r2SCAN gives Mn2FePtNi4 in Cmmm a volume of 12 Å³/atom. optB88-vdW gives cubic Al1 Ir1 Mg1 Rh1(110) in F-43m (thickness t = 10.7 Å) a work function of 4.7 eV. r2SCAN predicts that wolframite-type FeMoO4(001) (thickness t = 9.8 Å) has a surface energy of 0.9 J/m2. rev-vdW-DF2 gives a 2D sheet of trigonal ordered GaTe0.5S0.5 in P-3m1 (1 monolayer) (remark: doubtful) an ionization energy of 5.0 eV. r2SCAN predicts that triclinic Ge1 Mg1 Na4 Se6 Si1 in P1 has a formation energy of -1.1 eV/atom. r2SCAN gives cubic Al2 N1 Y6 in Fm-3m a lattice constant a of 9.604 Å. r2SCAN predicts that neutral antisite Li on the Ru sublattice in monoclinic Ca2 Li1 O6 Ru1 in P2_1/c (40 atoms per supercell, pure elements as reference) (remark: doubtful) has a formation energy of 6.6 eV. LDA gives the (111) surface of Co in Fm-3m (10.0 Å film) a density of states within about 0.2 eV of the Fermi level of 1.195 states/eV per atom, a spin polarisation near the Fermi level of -69.13 % and a largest spin moment on one atom of 1.679 μB. SevenNet-0 (machine-learned potential) predicts that a 2D sheet of rhombohedral Ge1 In1 Sb1 Te4 in R3m (1 monolayer) (remark: doubtful: it includes the strain energy of another functional's geometry) has a formation energy of -0.2 eV/atom. r2SCAN gives a (001) slab of As2 Mg1 (thickness ≈ 8 Å) an ionization energy of 4.6 eV. r2SCAN gives monoclinic Au4 Cu2 Zn3(001) in C2/m (thickness t = 11.8 Å) a surface energy of 0.9 J/m2. r2SCAN gives tetragonal Fe1 Pt8 in I4/mmm a net magnetic moment of 0.6 μB/atom. HSE06 predicts that monoclinic Ba3 Bi4 Sc2 in C2/m has a theoretical band gap of 0.6 eV. r2SCAN gives hexagonal B2 Ir3 Y1 in P6/mmm a bulk modulus of 263 GPa. HSE06 gives a Zn substitutional on Al (8-fold site) in tetragonal Al3 Ba1 Ga4 in P4/mmm (x_Zn = 16.7%) (remark: doubtful: the k-mesh, or the interpolation on it, may be too coarse) a density of states within about 0.4 eV of the Fermi level of 0.216 states/eV per atom. MS0 predicts that tetragonal Co4 Ni1(110) in I4/m (thickness t = 11.6 Å) has a work function of 4.2 eV. PBEsol predicts that a neutral Co-on-Pt antisite (next to 4 Co and 8 Pt) in MnCoPt6 in P4/mmm (32-atom cell) (remark: not the ground state; doubtful) has a net spin moment of the cell of 31.27 μB. HSE06 gives tetragonal Al4 Ni1 Rh2 Ru1(110) in P4mm (thickness t = 8.4 Å) a theoretical band gap of 0.0 eV. HSE06 predicts that hexagonal Ni12 P7 Y2 in P-6 has a density of states within about 0.4 eV of the Fermi level of 0.346 states/eV per atom. PBEsol predicts that tetragonal Fe4 Mn3 in I4/mmm has an elastic constant C13 of 209.4 GPa, an elastic constant C33 of 294.1 GPa, an elastic constant C44 of 163.0 GPa, a largest spin moment on one atom of 2.251 μB, a Poisson's ratio (Hill average) of 0.314 and a longitudinal speed of sound in a polycrystal of 6.655 km/s. HSE06 gives a Ta substitutional on Ti in monoclinic Al8 Mo2 Ti1 in Cm (1 in every 5 substituted) a density of states within about 0.4 eV of the Fermi level of 0.272 states/eV per atom. optPBE-vdW predicts that the (100) surface of Al3PAs2 in C2 (17.8 Å film) (remark: doubtful: it includes the strain energy of another functional's geometry) has a surface energy of 0.9 J/m2. MS-PBEl predicts that monoclinic S1 Se1 Ta6 Te14 W2 in Pm (remark: doubtful: it includes the strain energy of another functional's geometry) has an energy of mixing from Ta3WSeTe7 and Ta3WSTe7 in the R3m structure of -2.817 meV/atom. PBEsol predicts that tetragonal Ru1 Ta4(110) in I4/m (thickness t = 5.1 Å) has a work function of 4.2 eV. HSE06 gives orthorhombic perovskite ScAlO3 a theoretical widest gap near the Fermi level of 6.645 eV and a theoretical gap between filled and empty levels of 6.645 eV. HSE06 gives monoclinic ordered Mg0.25Zn0.75O(100) in C2/m (thickness t = 11.0 Å) an electron affinity of 3.5 eV. rVV10 predicts that rhombohedral Nb1 Te8 Zr3 in R-3m has a density of states within about 0.4 eV of the Fermi level of 0.492 states/eV per atom, a shear modulus (Hill average) of 12.49 GPa, a Young's modulus (Hill average) of 32.71 GPa, an elastic constant C11 of 67.05 GPa, an elastic constant C12 of 17.11 GPa and an elastic constant C13 of 13.33 GPa. HSE06 gives monoclinic C1 Ge4 Si9 in Cm a formation energy of 0.1 eV/atom. r2SCAN+rVV10+SOC gives a neutral Pb vacancy (site 1 of 2) in rhombohedral O6 Pb2 Sn1 Ti1 in R3 (30 atoms per supercell, pure elements as reference) a formation energy of 4.5 eV. r2SCAN+rVV10 gives hexagonal Ni2 Sn1 Zr1(10-10) in P6_3/mmc (thickness t = 11.0 Å) a work function of 3.8 eV. BEEF-vdW gives tetragonal Mo4 Nb5(110) in I4/mmm (thickness t = 20.4 Å) a density of states within about 0.2 eV of the Fermi level of 0.808 states/eV per atom. SOGGA predicts that Pb substituting for Al (5-fold site) in Ba2MgAl3Ge4 in C222 (1 in 9) (remark: doubtful: it includes the strain energy of another functional's geometry) has a substitution energy of 0.8 eV.